First-principles data

β-molybdenum disilicide(0001) slab (space group P6222, no. 180), 6.6 Å thin film by r²SCAN (remark: doubtful: it includes the strain energy of another functional's geometry) => surface energy 2.15 J m⁻²
Zr2InC MAX phase(11-20) slab, 5.0 Å thin film by SevenNet-l3i5 (machine-learned potential) => surface energy 1.57 J m⁻²
TaCu(10-10) slab (space group R-3m, no. 166), 4.8 Å thin film by GGA-PBEsol => surface energy 2.09 J m⁻²
AgSe(1 1 0) slab (space group F-43m, no. 216), 6.2 Å thin film by GGA-PBEsol => surface energy 0.40 J m⁻²
TiNiSi(1 1 0) slab (space group F-43m, no. 216), 7.9 Å thin film by GGA-PBE => surface energy 2.34 J m⁻²
delafossite CuRhO2(10-10) slab, 5.3 Å thin film by PET-OMAD-S (machine-learned potential) => surface energy 1.62 J m⁻²
TiVO4(0 1 0) slab (space group Cmmm, no. 65), 9.8 Å thin film by GGA-PBEsol => surface energy 0.53 J m⁻²
MnFe2(0 0 1) slab (space group Fmmm, no. 69), 12.1 Å thin film by GGA-PBE => surface energy 2.51 J m⁻²